Computed values

Compound & Symmetry & Case & Theory & Remark & Result \\
\hline
Co$_2$Fe$_3$Mn$_2$ & Cm, no. 8 & under +5.4% shear between [010] and [001] & r2SCAN & doubtful & strain energy per atom 9.109 meV/atom; shear stress 4.336 GPa \\
alpha-niobium dioxide & - & under +2.4% shear between [001] and [110] & r2SCAN+D3(BJ)-ATM & - & strain energy per atom 1.923 meV/atom; shear stress 2.209 GPa \\
Ge$_2$Si$_3$ & Imma, no. 74 & under biaxial strain of -1% in the (010) plane & MACE-MPA-0 (machine-learned potential) & - & strain energy per atom 2.254 meV/atom; direction-averaged in-plane stress σ$_{ip}$ (positive for tension) -1.706 GPa \\
Te (tellurium) & P3$_1$21, no. 152 & under +1.8% shear between [11$\bar{2}$0] and [1$\bar{1}$00] & r2SCAN+D3(BJ) & - & strain energy per atom 0.422 meV/atom; shear stress 0.221 GPa \\